{"formula": "H-terminated Si(001)-(2×1) under −1.5% in-plane strain", "case": "reaction SiH4(g) + H* → SiH3* + H2(g) (exchange with a surface group; the molecule's Si atom gives one of its own H atoms to the leaving group, and takes the surface's) at a surface Si atom, in-plane supercell area 2.29 nm²", "xc": "transition-state theory on rev-vdW-DF2//r2SCAN+rVV10", "remark": "not checked against measurements", "log10 of the reaction rate per free site in s⁻¹ from the gas at 1 Torr and 400 °C": -10.3, "log10 of the reaction rate per free site in s⁻¹ from the gas at 1 Torr and 600 °C": -6.6, "log10 of the reaction rate per free site in s⁻¹ from the gas at 1 Torr and 800 °C": -4.2, "log10 of the reaction rate per free site in s⁻¹ from the gas at 1 Torr and 1000 °C": -2.5}
{"formula": "α-cristobalite SiO2(101) surface with a coverage of 4.9 F/nm²", "case": "etch step (*O)SiF3 + HF(g) → *OH + SiF4(g) (HF breaking the last Si-O back bond; once the site has reacted with 2 HF), A_cell = 1.63 nm²", "xc": "transition-state theory on rev-vdW-DF2//r2SCAN+rVV10", "remark": "r2SCAN+rVV10 missed its lab check on barriers", "log10 of the reaction rate per free site in s⁻¹ from the gas phase at 1 Torr and 25 °C": -12.2, "log10 of the reaction rate per free site in s⁻¹ from the gas phase at 1 Torr and 250 °C": -6.1, "log10 of the reaction rate per free site in s⁻¹ from the gas phase at 1 Torr and 600 °C": -2.8, "log10 of the rate constant in s⁻¹ for reaction from the adsorbed state at 25 °C": -7.1, "log10 of the rate constant in s⁻¹ for reaction from the adsorbed state at 250 °C": 1.0, "log10 of the rate constant in s⁻¹ for reaction from the adsorbed state at 600 °C": 5.3}
{"formula": "dimerized Ge(100)-(2×1), θ(H) = 1 ML, one H on every dimer atom", "case": "reaction Ge-H* + HfCl4 → Ge-Cl* + HfHCl3 (ligand's swap with surface hydrogen), in-plane supercell area 1.28 nm²", "xc": "transition-state theory on ωB97M-V//r2SCAN+rVV10", "remark": "not checked against measurements; the products lie above the transition state", "log10 of the reaction rate per free site in s⁻¹ from the gas at 1 Torr and 100 °C": -9.2, "log10 of the reaction rate per free site in s⁻¹ from the gas at 1 Torr and 200 °C": -7.1, "log10 of the reaction rate per free site in s⁻¹ from the gas at 1 Torr and 300 °C": -5.7, "log10 of the reaction rate per free site in s⁻¹ from the gas at 1 Torr and 400 °C": -4.7, "log10 of the rate constant in s⁻¹ from the adsorbed state at 100 °C": -5.9, "log10 of the rate constant in s⁻¹ from the adsorbed state at 200 °C": -2.1}
{"formula": "Si0.5Ge0.5(100)-(2×1), with one H on each dimer atom", "case": "etch step (*Ge)Si(OH)3 + H2O(g) → *GeH + Si(OH)4(g) (H2O breaking the last Si-Ge back bond; once the site has reacted with 2 H2O), at the Si that starts bonded to O at 1.63, O at 1.64, O at 1.64 and Ge at 2.39 Å, whose 2.39 Å bond breaks, 1.22 nm² cell", "xc": "transition-state theory on HSE06-D3(BJ)//r2SCAN+rVV10 with a ωB97M-V cluster correction", "remark": "r2SCAN+rVV10 missed its lab check on barriers; one random arrangement of the alloy", "log10 of the reaction rate per free site in s⁻¹ from the gas phase at 1 Torr and 25 °C": -12.9, "log10 of the reaction rate per free site in s⁻¹ from the gas phase at 1 Torr and 250 °C": -6.7, "log10 of the reaction rate per free site in s⁻¹ from the gas phase at 1 Torr and 600 °C": -3.4, "log10 of the rate constant in s⁻¹ for reaction from the adsorbed state at 25 °C": -8.8, "log10 of the rate constant in s⁻¹ for reaction from the adsorbed state at 250 °C": -0.1, "log10 of the rate constant in s⁻¹ for reaction from the adsorbed state at 600 °C": 4.4}